- interstitial B at the coincidence interface of NiAl(110) with two sheets of graphene, most stable site, one solute atom per 1.04 nm², matched at 9:20 surface cells, rotated by 30°, graphene strained by 0.8% and -1.2%: r2SCAN+rVV10 (remark: an idealized interface, with no sites tried inside the graphene) shortest B-Ni distance from the solute 1.84 Å, shortest B-Al distance from the solute 2.15 Å, Bader charge of the B solute -1.20 e, Voronoi volume of the B solute 12.5 Å³